DFT results

TASK predicts that Mg2In2Se5 (P-3m1) has a computed excess of the least direct gap over the band gap in TASK of 0.00 eV.

TASK gives orthorhombic Ba2GeS2Se2 (Ama2) a computed excess of the least direct gap over the band gap in TASK of 0.15 eV.

TASK gives monoclinic Al2Te6Zn3 (C2) a computed excess of the least direct gap over the band gap in TASK of 0.06 eV.

TASK gives Zn2OS (I-42d) a computed excess of the least direct gap over the band gap in TASK of 0.00 eV.

TASK gives monoclinic S5Sc4Se (C2/m) a computed excess of the least direct gap over the band gap in TASK of 0.00 eV.

TASK predicts that Sr3GeO5 (I4cm) has a computed excess of the least direct gap over the band gap in TASK of 0.00 eV.

TASK gives CuAlSiO4 (R3c) a computed excess of the least direct gap over the band gap in TASK of 0.00 eV.

TASK gives arsenopyrite-type AsRuS a computed excess of the least direct gap over the band gap in TASK of 0.33 eV.

TASK gives orthorhombic BCaGaO4 (Ccc2) a computed excess of the least direct gap over the band gap in TASK of 0.08 eV.

TASK gives 2H-MoS2 (P63/mmc) a computed excess of the least direct gap over the band gap in TASK of 0.77 eV.

TASK predicts that rhombohedral O3SbSc (R3m) has a computed excess of the least direct gap over the band gap in TASK of 0.09 eV.

TASK gives orthorhombic AsZn a computed excess of the least direct gap over the band gap in TASK of 0.41 eV.

TASK gives orthorhombic AgBO4Zn2 (Pmn21) a computed excess of the least direct gap over the band gap in TASK of 0.66 eV.

TASK predicts that monoclinic CsIn5S8 (C2/m) has a computed excess of the least direct gap over the band gap in TASK of 0.14 eV.

TASK gives cubic AsB (F-43m) a computed excess of the least direct gap over the band gap in TASK of 1.89 eV.

TASK predicts that orthorhombic CdSSe4Zn4 (Imm2) has a computed excess of the least direct gap over the band gap in TASK of 0.00 eV.

TASK gives monoclinic FN3O2S (Cc) a computed excess of the least direct gap over the band gap in TASK of 0.05 eV.

TASK predicts that Er2O2Te (C2/c) (remark: 4f levels left out) has a computed excess of the least direct gap over the band gap in TASK of 0.67 eV.

TASK gives monoclinic Sc2SnTe4 (C2/m) a computed excess of the least direct gap over the band gap in TASK of 0.59 eV.

TASK predicts that apatite-type O24P6SSr10 has a computed excess of the least direct gap over the band gap in TASK of 0.00 eV.

TASK gives trigonal Al2Mg2Se5 (P-3m1) a computed excess of the least direct gap over the band gap in TASK of 0.10 eV.

TASK predicts that Al4SiC4 (Pnma) has a computed excess of the least direct gap over the band gap in TASK of 0.04 eV.

TASK gives tetragonal Cu2O2Sr (I41/amd) a computed excess of the least direct gap over the band gap in TASK of 0.00 eV.

TASK gives hexagonal Ba3N2Sb2Sr3 (P63/mmc) a computed excess of the least direct gap over the band gap in TASK of 0.00 eV.